DFT results

| formula | symmetry | system | functional | remark | result | observed |
|---|---|---|---|---|---|---|
| hexagonal Ca3Ag3As2P | P-62m | - | MACE-MPA-0+D3(BJ) (machine-learned potential) | - | elastic stiffness constant C44 45.15 GPa; highest zone-center phonon frequency of the computed cell 233.1 cm⁻¹; mixing energy relative to CaAgAs and CaAgP in the P-62m structure 4.976 meV atom⁻¹; Poisson's ratio (Voigt–Reuss–Hill average) 0.263; longitudinal wave speed cL in a polycrystal 4.815 km/s; transverse sound velocity vt of the polycrystalline aggregate 2.731 km/s | - |
| LiSnBr3 | Cmc21 | sheet, 1 layer | vdW-DF2 | - | valence band maximum below the vacuum level 7.10 eV | - |
| ZrTiFe2 | P4/mmm | neutral Zr vacancy, 32-atom cell, from the pure elements | r2SCAN+SOC | doubtful: it includes the strain energy of another functional's geometry | energy of formation 3.06 eV | - |
| hexagonal Zr5InPb3 | P6_3/mcm | Na-on-Zr substitution (Na(Zr)) (7-fold site), site fraction 1/20 | DFT-LDA | doubtful: it includes the strain energy of another functional's geometry | ΔE_sub 1.31 eV | - |
| tetragonal Sr4YSe5 | I4/m | Te-on-Se substitution (Te(Se)) (next to 4 Sr and 2 Y), site fraction 1/15 | PET-OMAD-S (machine-learned potential) | - | ΔE_sub 0.84 eV | - |
| Ni2Pd2CuAg | P-1 | - | PBEsol+DMFT | - | largest lasting magnetic moment of any d shell in the paramagnetic regime 0.660 Bohr magnetons; largest instantaneous d-shell magnetic moment 1.034 Bohr magnetons; effective mass enhancement 3.440 | - |
| (010) orthorhombic Mg2CuNiGe2 surface | Ibam | 18.5 Å slab | r2SCAN+rVV10 | - | density of states within about 0.2 eV of the Fermi energy 0.485 states/eV per atom | - |
| TiNiSi | P-62m | (10-10) surface, 5.2 Å film | DFT (PBEsol) | - | surface energy 2.92 J/m2 | - |
| cubic Sc2FePt | Fm-3m | - | BLYP | - | density of states within about 0.4 eV of the Fermi energy 0.502 states/eV per atom | - |
| monoclinic MgZn2O3 | Cc | - | HSE06 hybrid DFT | - | minimum atomic pair distance r_min 1.964 Å | - |
| open-framework elemental silicon (Si24) | - | substitutional Zn dopant (Zn(Si)) (site 1 of 3), site fraction 1/60 | HSEsol | doubtful: the cell isn't fully relaxed | calculated widest DOS gap near the Fermi level EF 0.415 eV; calculated HOMO-LUMO gap 0.000 eV; net μ_spin per cell 1.5 Bohr magnetons; largest local spin magnetic moment μ_spin 0.224 Bohr magnetons | undoped Si (open-framework Si24, Cmcm): band gap = 1.3 eV (quasidirect) |
| LaPtGa2 | - | (001) film, about 9 Å thick (on the ordered crystal's own axes), with In for the outermost Ga | DFT (PBEsol) | - | density of states within about 0.2 eV of the Fermi energy 0.814 states/eV per atom | - |
| (010) monoclinic RaS2 surface | C2/c | 4.8 Å slab | HSE06 hybrid DFT | doubtful: it includes the strain energy of another functional's geometry | surface energy 0.40 J/m2 | - |
| Si8C7Ge | F-43m | neutral Si-on-C antisite (site 1 of 2), 64-atom cell, from the pure elements | mBEEF | doubtful: it includes the strain energy of another functional's geometry | energy of formation 2.27 eV | - |
| monoclinic Al4BN4P | Cm | - | TM | doubtful: it includes the strain energy of another functional's geometry | mixing energy relative to B5N4P and Al5N4P in the Imm2 structure 168.2 meV atom⁻¹ | - |
| monoclinic RbAuBr4 (rubidium tetrabromoaurate(III)) | P2_1/c | (001) surface plane, 4.4 Å slab | sX-LDA | - | calculated energy gap 2.01 eV | - |
| rhombohedral Sc3Ru3ZnGa8 | R3m | middle pair | r2SCAN meta-GGA | doubtful: the cell, or its vacuum, may be too small for this result | pair binding energy (negative = bound) 0.258 eV | - |
| triclinic Rb4In2S5 | P-1 | Zn-on-In substitution (Zn(In)) (site 2 of 2), site fraction 1/8 | r2SCAN meta-GGA | - | ΔE_sub 1.48 eV | - |
| hexagonal CaYPt4Sn2 | P-6m2 | - | r2SCAN meta-GGA | - | density of states within about 0.2 eV of the Fermi energy 0.477 states/eV per atom | - |
| cubic CuBC4N4 (copper(I) tetracyanoborate) | P-43m | - | rMS-RPBEl | - | calculated widest DOS gap near the Fermi level EF 3.483 eV; calculated HOMO-LUMO gap 3.483 eV | - |
| monoclinic K2P2O5F2 | C2/c | Si-on-P substitution (Si(P)), site fraction 1/8 | GAM | - | calculated widest DOS gap near the Fermi level EF 4.269 eV; calculated HOMO-LUMO gap 0.746 eV | - |
| (101) tetragonal Zr4AuGa surface | P4/mcc | 4.2 Å slab | r2SCAN meta-GGA | - | density of states within about 0.2 eV of the Fermi energy 1.187 states/eV per atom | - |
| orthorhombic MoAl3Cu2 | Imm2 | - | HSE06 hybrid DFT | - | cell volume per atom 13.9 Å³ per atom | - |
| trigonal ordered NbW0.5Mo0.5Se4 | P3m1 | neutral Nb-site vacancy (V(Nb)) (site 2 of 2), simulation box of 36 atoms | rMS-RPBEl | - | density of states within about 0.4 eV of the Fermi energy 0.371 states/eV per atom | - |